DFT results

compound, system, theory, E_HOMO − E_vac of the slab before reaction [eV], "energy of the lowest unoccupied state of the initial slab, referenced to vacuum [eV]", highest occupied energy level of the slab relative to vacuum after the reaction step and removal of any gaseous product [eV], position of the slab's lowest empty electronic level after the step and loss of any gaseous product (vacuum level set to zero) [eV]
single-silanol-terminated (101) surface of α-cristobalite SiO₂ with a hydroxyl density of 4.9 nm⁻², "etch step (*CH2)(*O)2SiF + H(g) → (*CH2)(*O)SiF• + *OH (H• breaking the Si-O back bond, from the O side; CH2 in place of one of the site's O neighbours), lateral cell size: 1.63 nm²", r2SCAN+rVV10, -8.18, -1.49, -5.24, -2.65